Computed values

With r2SCAN+U, we obtain for HfNiO6Pt (P42nm) (300 K) a lattice thermal conductivity within one 100 nm grain (a) of 4.8 W/(m K), a lattice thermal conductivity within one 100 nm grain (b) of 4.8 W/(m K) and a lattice thermal conductivity within one 100 nm grain (c) of 3.4 W/(m K).

With r2SCAN+rVV10, we obtain for YbBr2 (Pbcn) (at 300 K) a lattice thermal conductivity within one 100 nm grain (a) of 0.63 W/(m K), a lattice thermal conductivity within one 100 nm grain (b) of 0.66 W/(m K) and a lattice thermal conductivity within one 100 nm grain (c) of 0.69 W/(m K).